Simulation summary

crystal  symmetry  case  functional  remark  result
LiBa2Fe2N3  C2/c  -  PBEsol+DMFT  -  largest lasting magnetic moment of any d shell in the paramagnetic regime 2.131 μ_B; maximum instantaneous local moment of a d shell 2.521 μ_B
orthorhombic RbKCs2As6  No. 42  -  DFT (LDA)  -  formation energy per atom -0.5 eV/atom
tetragonal Sn2Ir2Ba  No. 139  -  DFT-PBEsol  -  volume 23 A^3/atom
La2S3  C2/m  neutral S vacancy (site 2 of 2), 30-atom cell  r²SCAN+D3(BJ)  doubtful: the moment doesn't fit the electron count, so bands are partly filled on this k-mesh  total spin magnetic moment of the cell 1.534 μ_B; highest spin magnetic moment among all atomic sites 0.106 μ_B
monoclinic ordered GaSe0.5S0.5  No. 6  isolated sheet, 2-layer  HSE06+D3(BJ)  doubtful  conduction-band effective mass 0.41 m_0
monoclinic Rb2SiS3  No. 12  point defect B_Si, substitution level 1/6  DFT (r2SCAN)  -  total spin magnetic moment of the cell 1 μ_B; highest spin magnetic moment among all atomic sites 0.254 μ_B
cubic Mg2Ca6N  No. 225  -  HSEsol  -  D(E) averaged from about 0.2 eV below to about 0.2 eV above E_F 0.673 states/eV per atom
monoclinic GaMn6V5  No. 12  point defect Sn_V (site 2 of 3), substitution level 1/10  r²SCAN+rVV10  doubtful: it includes the strain energy of another functional's geometry  ΔE_sub 0.2 eV